{"formula": "Ag3Te (0001)", "sg": "P63/mmc", "case": "4.7 Å slab", "xc": "DFT-LDA", "remark": "doubtful", "work function Φ [eV]": 4.6}
{"formula": "Sc6Sn2O", "sg": "Fm-3m", "case": "(111) surface, 5.1 Å film", "xc": "HSE06 hybrid DFT", "work function Φ [eV]": 3.8}
{"formula": "RuCuGa2", "sg": "P4/mmm", "case": "(110) surface, 8.8 Å film", "xc": "r2SCAN meta-GGA", "work function Φ [eV]": 4.7}
{"formula": "Ti2Nb3Ru5", "case": "(100)-oriented film, ~13 Å thick ({211} of the parent cubic lattice), outermost Ru replaced by Co", "xc": "HSE06 hybrid DFT", "work function Φ [eV]": 4.0}
{"formula": "Sc3RhAl3Sn2 (10-10)", "sg": "P-62m", "case": "18.0 Å slab", "xc": "optB86b-vdW", "work function Φ [eV]": 3.9}
{"formula": "Mg4PdZn2", "case": "(0001) film, about 7 Å thick (on the ordered crystal's own axes)", "xc": "DFT (PBEsol)", "remark": "doubtful", "work function Φ [eV]": 3.4}
{"formula": "Pd5Ni7 (100)", "sg": "C2/m", "case": "5.8 Å slab", "xc": "r2SCAN meta-GGA", "work function Φ [eV]": 4.7}
{"formula": "Hf2ZnIn (110)", "sg": "P4/mmm", "case": "8.5 Å slab", "xc": "MS-PBEl", "work function Φ [eV]": 3.8}
{"formula": "RhCu4Zn5 (110)", "sg": "P4/mmm", "case": "6.3 Å slab", "xc": "BEEF-vdW", "remark": "doubtful: the cells may differ in a second way, such as a distortion that only some of them made, so their differences needn't come from the stated change", "work function Φ [eV]": 4.8}
{"formula": "Ca5Mg (110)", "sg": "P4/mmm", "case": "11.1 Å slab", "xc": "r2SCAN meta-GGA", "work function Φ [eV]": 2.9}
{"formula": "IrSnSe4", "sg": "C2/m", "case": "two-dimensional (2D) nanosheet, thickness of 2 layers", "xc": "HSE06+D3(BJ)", "work function Φ [eV]": 6.2}
{"formula": "PdAl2", "case": "(110)-oriented film, with a thickness of about 15 Å", "xc": "HSE06 hybrid DFT", "work function Φ [eV]": 4.5}